DFT results

* ligand-exchange pathway from SiCl4 + Al(CH3)3 to SiCl3CH3 + Al(CH3)2Cl in the gas phase: ωB97X-D3(BJ) entropy of reaction at 298 K and 1 bar 13.8 J/(mol K), ΔZPE_rxn 5.2 kJ mol⁻¹
* gas-phase protolytic ligand exchange between NbF5 and (CH3)3CNH2 forming Nb((CH3)3CNH)F4 and HF: ωB97X-D3(BJ) entropy of reaction at 298 K and 1 bar -18.8 J/(mol K), ΔZPE_rxn -9.0 kJ mol⁻¹
* ligand-exchange pathway from InF3 + AlCl3 to InClF2 + AlCl2F in the gas phase: ωB97X-D3(BJ) entropy of reaction at 298 K and 1 bar 15.8 J/(mol K), ΔZPE_rxn 0.9 kJ mol⁻¹
* gas-phase reaction SiHCl3 + N2H4 → SiCl3NHNH2 + H2: ωB97X-D3(BJ) entropy of reaction at 298 K and 1 bar -34.7 J/(mol K), ΔZPE_rxn -21.3 kJ mol⁻¹